Simulation summary

[r²SCAN+rVV10] one Ca atom on a free-standing 1H-WS2 sheet with an isolated W vacancy (remark: not checked against measurements; a trap on the path costs more to leave; leaving the opening costs more): cross-layer diffusion barrier starting at the landing site = 0.64 eV
[r²SCAN + SOC] hexagonal CaSnZn (P6_3mc), r²SCAN geometry: average carrier speed at the Fermi level = 5.56 ×10⁵ m/s
[GGA-PBEsol] hexagonal Ru (P6_3/mmc), adsorbed atomic Cl on the (0001) surface, unreconstructed vicinal (01-19) surface with alternating A and B steps, mean terrace width 10.5 Å, Cl at the close-packed B step (triangular microfacet), bound to 2 step-edge Ru, one Cl per 8.1 Å of step length: Δz above the unrelaxed step-edge atoms = 1.77 Å, signed horizontal distance from the ideal, unrelaxed step edge (downhill positive) = 0.41 Å, d_min(Cl-Ru) = 2.36 Å
[r²SCAN+rVV10] SiCl4/amorphous SiO2 adsorption system, dried surface with strained, exposed silicon and 1.4 free OH per nm², coverage 0.69 per nm², reacted: split into SiCl3 (on O) and Cl (on Si), 1 Si-Cl bond opened (remark: this method missed its lab check; one small patch, and a learned potential made the glass; the surface is metastable, as it has a lower form; other products may be lower): reactive adsorption energy relative to the gas-phase molecule (negative = exothermic) = -3.35 eV
[LAK + defect scattering theory] hexagonal Si2Ta (P6_222), point defect Ni(Ta) (remark: not checked against measurements): Tr(Δρ_0)/(3c) (c → 0) = 82.5 μΩ cm per at.%
[HSE06 hybrid DFT] missing O atom near the interface of amorphous HfO2 with amorphous In3GaZn2O8, site in the amorphous HfO2 film, 3.4 Å off interface 1, CN = 3 (Hf) (remark: one site in one model; one charge is only metastable; the defect moves or rebonds away from this site; not converged with the cell's size; a lower structure may be missing; this method missed its lab check): defect level (+2/+1) above E_V of a-In3GaZn2O8 = 3.81 eV, CTL (+2/+1) depth below the a-In3GaZn2O8 CBM = -1.54 eV, defect level (+2/+1) above E_V of a-HfO2 = 4.25 eV, CTL (+2/+1) depth below the a-HfO2 CBM = 1.30 eV, defect level (+2/0) above E_V of a-In3GaZn2O8 = 3.50 eV, CTL (+2/0) depth below the a-In3GaZn2O8 CBM = -1.24 eV
[harmonic transition-state theory on RPBE//rev-vdW-DF2] the reaction Zn(C2H5)* → Zn* + C2H5* on W(110): log₁₀ of the forward rate constant k_f (s⁻¹) at 200 °C = 5.2, log₁₀ of the forward rate constant k_f (s⁻¹) at 300 °C = 6.3, log₁₀ of the forward rate constant k_f (s⁻¹) at 400 °C = 7.1, log10 of the reverse rate constant in s⁻¹ at 300 °C, per site at unit coverages = 6.1
[r2SCAN meta-GGA] amorphous oxide with a metal composition of In:Ga:Zn = 4:2:3, In atom (bonded to 6 O; 3.69 Å from the defect) at an O vacancy (charge +2; the missing O was bonded to 2 In and 1 Ga; nearest metals In at 2.3 Å, In at 2.3 Å, Ga at 2.4 Å, Zn at 2.6 Å and Zn at 3.4 Å) (remark: such values missed their lab check, which had only other elements; a learned potential made the glass): quadrupole coupling constant C_Q of ¹¹⁵In = -174 MHz, η (EFG) = 0.32
[r²SCAN+rVV10] amorphous Ta2O5 with 4.7 OH/nm², reaction O-[C3H9Si]* + MoCl5 → O-MoCl4* + [C3H9Si]Cl at a full inhibitor layer of (dimethylamino)trimethylsilane (bound by SiMe3(NMe2) + H* → SiC3H9* + C2H7N; 3.9 per nm²), less one molecule per cell,, cell footprint 1.27 nm² (remark: one patch of a glass that a learned potential made; the slab has a lower form): q_Bader of the reacting O atom at the transition state = -1.15 e, q_Bader of the reacting Si atom at the transition state = 2.89 e, q_Bader of the reacting Mo atom at the transition state = 2.04 e, q_Bader of the reacting Cl atom at the transition state = -0.62 e
[PBEsol ΔSCF on r²SCAN+rVV10 geometries] monoclinic ZrO2(-111) hydroxylated to 4.5 bridged OH groups/nm², C atom (in C5HF6O2; bonded to 3 F and C; one of 2 alike) of reacted hexafluoroacetylacetone (enol) (split into C5HF6O2 (on Zr) and H (on O)), surface concentration Γ = 0.75 nm⁻² (remark: its lab check passed, but had no case like this; other products may be lower): C 1s core-level binding energy (CLBE, from the surface's pre-adsorption vacuum level, aligned to one measured peak) = 297.20 eV
[HSE06 hybrid DFT] phosphorus atom replacing sulfur in a free-standing 2H-WS2 monolayer (remark: not checked against measurements): formation energy when neutral (from black P and α-S) = 2.20 eV
[r2SCAN meta-GGA] low-density a-InGaZnO4 model with ρ = 5.24 g·cm⁻³, Zn atom (bonded to 4 O; 2.16 Å from the defect) at an O vacancy holding one H (charge +1; as H on metal; the missing O was bonded to 2 In and 2 Zn; nearest metals In at 2.0 Å, Zn at 2.2 Å, In at 2.2 Å, Zn at 2.3 Å and Ga at 3.4 Å) (remark: such values missed their lab check; a learned potential made the glass): QCC C_Q for Zn-67 = 38.5 MHz, η (EFG) = 0.62